{"formula": "reaction Ru(cymene)(chd)* + O* → Ru(cyclo[C(C(CH3)2)CHCHC(CH3)CHCH])(chd)* + OH* on Ru(10-11)", "case": "chd: 1,3-cyclohexadiene, cymene: p-cymene", "xc": "rev-vdW-DF2", "remark": "this method puts whole depositions too far uphill", "reaction energy at infinite separation of the adsorbed species [eV]": -2.49}
{"formula": "amorphous SiO₂ with 4.1 OH/nm²", "case": "reaction Ru(dmbd)(CO)3 → Ru(dmbd)(CO)2* + CO (Ru(dmbd)(CO)3 = tricarbonyl(2,3-dimethylbutadiene)ruthenium) at a full inhibitor layer of butylphosphonic acid (bound by BuPO3H2 + OH* → PC4H10O3* + H2O; 3.4 per nm²), less one molecule per cell,, 1.45 nm² cell", "xc": "rev-vdW-DF2//r2SCAN+rVV10", "remark": "not checked against measurements; a spectator ligand has slipped on or left its metal; one patch of a glass that a learned potential made; the slab has a lower form", "E(separated products) − E(separated reactants) [eV]": 2.05}
{"formula": "AlH₃Br(a) → AlH₂Br(a) + H(a) on the Mo(110) facet", "xc": "r2SCAN+rVV10//rev-vdW-DF2", "remark": "this method puts whole depositions too far uphill; a bond is so stretched that an adsorbate may be little more than its pieces", "reaction energy at infinite separation of the adsorbed species [eV]": -0.14}
{"formula": "F/Si(100)-(2×1) with F-Si-Si-F dimers", "case": "etch step (*Ge)(*Si)(*SiF)SiF + F2(g) → (*Ge)(*SiF)SiF2 + *SiF (F2 breaking the Si-Si back bond; Ge in place of one of the site's Si neighbours), 1.18 nm² cell", "xc": "HSE06-D3(BJ)//r2SCAN+rVV10", "remark": "not checked against measurements", "E(product) − E(separated reactants) [eV]": -6.91}